crystal; system; functional; remark; result
elementary step SiI3* + * → SiI2* + I* on Mo(110); -; harmonic transition-state theory on RPBE//rev-vdW-DF2; "a reactant or product has no intact minimum; further bonds break past the saddle"; "log10 of the forward rate constant in s⁻¹ (200 °C) 12.1; log10 of the forward rate constant in s⁻¹ (300 °C) 12.2; log10 of the forward rate constant in s⁻¹ (400 °C) 12.2"
reaction Ru(PhEt)* + O* → Ru* + cyclo[C(CH2CH3)(O)CHCHCHCHCH]* on Ru(0001); PhEt: ethylbenzene; harmonic transition-state theory on rev-vdW-DF2; "this method missed its lab check on barriers; only an estimate, as no saddle converged"; "log10 of the forward rate constant in s⁻¹ (200 °C, per site at unit coverages) -9.7; log10 of the forward rate constant in s⁻¹ (300 °C, per site at unit coverages) -6.1; log10 of the forward rate constant in s⁻¹ (400 °C, per site at unit coverages) -3.5; log10 of the backward rate constant in s⁻¹ (300 °C, per site at unit coverages) 3.6"